Computed values

Crystal & System & Theory & Remark & Standard free energy change ΔG° at 25 °C [kJ/mol] \\
\hline
aqueous conversion of [Cu(N2H4)(H2O)2]⁺ (T-shaped, singlet, ligand bound by 1 amine N) to [Cu(N2H4)(H2O)]⁺ (linear, singlet, ligand bound by 1 amine N) & balanced by liquid water; ligand, in any protonation state: hydrazine & LC-ωPBE-D3(BJ)/SMD//B3LYP-D4 with no outer waters & not checked against measurements & -8.5 \\
aqueous conversion of [Ti(C5H7O2)(OH)3(H2O)] (distorted octahedral, singlet, ligand bound by 2 carbonyl O) to [Ti(C5H7O2)(OH)3] (trigonal bipyramidal, singlet, ligand bound by 2 carbonyl O) & balanced by liquid water; ligand, in any protonation state: acetylacetonate & PBE0-D3(BJ)/SMD//B3LYP-D4 with no outer waters & not checked against measurements & -0.1 \\
aqueous conversion of [Cu(C3H10N2)(H2O)]⁺ (trigonal planar, singlet, ligand bound by 2 amine N) to [Cu(C3H10N2)(H2O)2]⁺ (tetrahedral, singlet, ligand bound by 2 amine N) & balanced by liquid water; ligand, in any protonation state: 1,3-diaminopropane & ωB97M-V/SMD//B3LYP-D4 with 12 explicit outer waters and a learned potential's vibrations & not checked against measurements; unsure by about 10 kJ/mol & 9.0 \\
aqueous conversion of [Zr(C2H5O7P2)(OH)(H2O)4] (dodecahedral, singlet, ligand bound by 3 phosphoryl O, protonated at alcohol O and phosphoryl O) to [Zr(C2H6O7P2)(OH)2(H2O)2] (octahedral, singlet, ligand bound by 2 phosphoryl O, protonated at alcohol O and phosphoryl O ×2) & balanced by liquid water; ligand, in any protonation state: 1-hydroxyethane-1,1-diphosphonate & LC-ωPBE-D3(BJ)/SMD//B3LYP-D4 with no outer waters & not checked against measurements & -16.4 \\
the aqueous conversion of [Ni(C2H6NO)(H2O)4]⁺ (octahedral, triplet, ligand bound by 1 alcohol O and 1 amine N) to [Ni(C2H7NO)(OH)(H2O)4]⁺ (octahedral, triplet, ligand bound by 1 amine N, protonated at alcohol O) & balanced by liquid water; ligand, in any protonation state: ethanolamine & LC-ωPBE-D3(BJ)/SMD//B3LYP-D4 with no outer waters & not checked against measurements & 6.9 \\
the aqueous conversion of [Ni(S2O3)(H2O)5] (octahedral, triplet, ligand bound by 1 S) to [Ni(S2O3)(H2O)4] (octahedral, triplet, ligand bound by 1 S and 1 sulfuryl O) & balanced by liquid water; ligand, in any protonation state: thiosulfate & ωB97M-V/SMD//B3LYP-D4 with no outer waters & not checked against measurements & -2.0 \\
the aqueous conversion of [ZnCl(OH)(H2O)2] (distorted tetrahedral, singlet) to [ZnCl(OH)(H2O)] (trigonal planar, singlet) & balanced by liquid water & LC-ωPBE-D3(BJ)/SMD//B3LYP-D4 with no outer waters & not checked against measurements & 22.0 \\
aqueous conversion of [Cu(H2O)6]²⁺ (octahedral, doublet) to [Cu(H2O)4]²⁺ (square planar, doublet) & H₂O(l) used to balance the equation & PBE0-D3(BJ)/SMD//B3LYP-D4 with no outer waters & not checked against measurements & 29.0 \\
aqueous conversion of [MoO2(HPO4)(OH)(H2O)2]⁻ (distorted octahedral, singlet, ligand bound by 1 phosphoryl O, protonated at phosphoryl O) to [MoO2(HPO4)(OH)(H2O)]⁻ (octahedral, singlet, ligand bound by 2 phosphoryl O, protonated at phosphoryl O) & balanced by liquid water; ligand, in any protonation state: phosphate & r2SCAN-D4/SMD//B3LYP-D4 with no outer waters & not checked against measurements & -0.8 \\
the aqueous conversion of [GaF4(H2O)2]⁻ (octahedral, singlet) to [GaF4]⁻ (tetrahedral, singlet) & balanced by liquid water & r2SCAN-D4/SMD//B3LYP-D4 with no outer waters & not checked against measurements & -10.1 \\
the aqueous conversion of [Ni(C6H5O3)(H2O)4]⁺ (octahedral, triplet, ligand bound by 1 carbonyl O and 1 phenolic O) to [Ni(C6H5O3)(H2O)5]⁺ (octahedral, triplet, ligand bound by 1 carbonyl O) & balanced by liquid water; ligand, in any protonation state: maltolate & r2SCAN-D4/SMD//B3LYP-D4 with no outer waters & not checked against measurements & 28.8 \\
aqueous conversion of [Si(H2SiO4)(H3SiO4)(OH)2]⁻ (tetrahedral, singlet, ligand bound by 2 O, protonated at O ×5) to [Si(H3SiO4)2(OH)3]⁻ (trigonal bipyramidal, singlet, ligand bound by 2 O, protonated at O ×6) & balanced by liquid water; ligand, in any protonation state: silicate & LC-ωPBE-D3(BJ)/SMD//B3LYP-D4 with no outer waters & not checked against measurements & 36.5 \\